[rev-vdW-DF2] the reaction cyclo[C(CH2CH2)CHCHCHCH]* + O* → cyclo[C(CHCH2)CHCHCHCH]* + OH* on Mo(110): C-H separation at the saddle point for the dissociating bond = 1.62 Å, H–O distance in the transition state, forming bond = 1.22 Å, imaginary frequency of the transition state (magnitude, rigid slab) = 1304 cm-1, net atomic Bader charges summed over the adsorbate in the transition state = -2.29 e, E_ZPE(TS) − E_ZPE(IS) = -0.20 eV
[r²SCAN on r²SCAN+rVV10 geometries] clean (110)-oriented RuAl surface, O atom (in C5MoO5; bonded to C and Mo) of reacted Mo(CO)6 (split into C5MoO5 (on Al and Ru) and CO (on Al and Ru)), 1.00 nm⁻² coverage (remark: other products may be lower): ground-state partial charge on O from Bader analysis = -1.16 e, Bader charge on core-ionised O, counting the hole's positive charge = -0.75 e, adsorbate Bader electron gain in the core-hole state (overstates charge transfer) = 0.98
[r²SCAN+rVV10] KTaO3 defect pyrochlore, stress-free, space group Fd-3m (remark: not checked against measurements; the defect-pyrochlore cell's phonons weren't tested): average K–ligand bond length = 2.707 Å, K effective coordination number = 6, average Ta–ligand bond length = 1.984 Å, Ta effective coordination number = 6
[rev-vdW-DF2] WO2Br2 adsorbed on W(110) (remark: a bond is so stretched that an adsorbate may be little more than its pieces): ΔZPE of adsorption = 0.01 eV, net Bader charge of the adsorbate = -1.66 e, change in work function due to adsorption of one adsorbate per 1.14 nm² = -0.22 eV, harmonic ν_max of the adsorbate = 689 cm-1
[ωB97M-V/SMD//B3LYP-D4] the intermediate in the aqueous cleavage of the Sn-O bond of Sn(OH)3-OIn(OH)2(H2O) (a cluster model of an oxide of In, Ga, Zn or Sn, such as IGZO or ITO) by F⁻, 3 further explicit waters, etchant at 1 mol/L, a path on which the metal first binds the new group; at this point: with the bond whole and a new group other than water on the metal: WBI(Sn–O_leaving) = 0.41, IAO-derived charge of the tin center = 1.98 e, IAO atomic charge on the departing O atom = -0.89 e, Sn-F WBO (newly formed bond) = 0.45
[ωB97M-V] gas-phase reaction Se(NEt2)2 + NH3 → Se(NH2)(NEt2) + HNEt2: transition-state imaginary wavenumber (magnitude) = 101 cm-1, interatomic distance between nitrogen and hydrogen in the transition state, for the bond that breaks = 1.650 Å, interatomic distance between selenium and nitrogen in the transition state, for the bond that breaks = 1.977 Å, d(N-H) of the forming bond in the transition state = 1.071 Å, d(Se-N) of the forming bond in the transition state = 2.258 Å
[RPBE] undercoordinated Ge site (one dangling bond, three bonds to Ge) near the interface of a nitrided GeO2 film with its Ge(001) substrate, 0.9 Å into the Ge from interface 2, total charge 0, reaction: Ge• + H2 → Ge-H + H (remark: one path at one site in one model; the released atom ends up bonded, not free; not checked against measurements): ETS − EIS = 1.86 eV, activation energy for the reverse reaction, Ea,r = 0.87 eV, ΔE_rxn = 0.99 eV
[HISS] beta-silicon nitride, Rh dopant on a Si site (RhSi), total spin moment of 1 μB in the -2 charge state and 0 μB in the -3 charge state, with a metastable structure in the -2 charge state (remark: one charge is never the lowest (negative U); the spin is unsure): configuration-coordinate difference ΔQ between the q = -2 and q = -3 equilibrium geometries = 8.20 amu^½ Å, largest atomic displacement between the -2 and -3 charge states = 1.10 Å
[transition-state theory on ωB97M-V//PBE0-D3(BJ)] gas-phase reaction TaBr5 + H2 → TaHBr4 + HBr (remark: not checked against measurements): log10(k_obs/s⁻¹) under pseudo-first-order conditions, 100 Pa co-reactant, 200 °C = -7.8, log10(k_obs/s⁻¹) under pseudo-first-order conditions, 100 Pa co-reactant, 300 °C = -5.8, log10(k_obs/s⁻¹) under pseudo-first-order conditions, 100 Pa co-reactant, 400 °C = -4.3
[CCSD(T)//ωB97X-D3(BJ)] gaseous IrF2Cl2, name: dichlorodifluoroiridium (remark: not checked against measurements; a ground state's spin is unsure): IE_ad = 10.68 eV
[RPBE ΔSCF on r²SCAN+rVV10 geometries] clean NiSi(010) surface (indexed in Pnma with b as the shortest axis), N atom (bonded to 2 N, and to Si of the surface) of intact adsorbed benzotriazole, 0.89 nm⁻² coverage (remark: its lab check passed, but had no case like this; the thin slab distorts; the surface is metastable, as it has a lower form): N 1s binding energy (referenced to the Fermi level, calibrated to one measured line) = 399.45 eV
[PBEsol on HSE06 geometries] HfZrO4 (HZO) (Pc), native O interstitial complexed with a native O interstitial (O_{i}–O_{i}), polar orthorhombic phase, Hf and Zr in alternate (001) planes, charge -1, spin 1/2, about C1 symmetry, nucleus: Zr with 9 O at 2.04 to 2.82 Å, 2.1 Å from the atom with the most spin (remark: this charge is never the stable one; the isotropic part lacks core polarization): axial hyperfine parameter b of ⁹¹Zr (defined by A∥ = a + 2b) = -0.91 MHz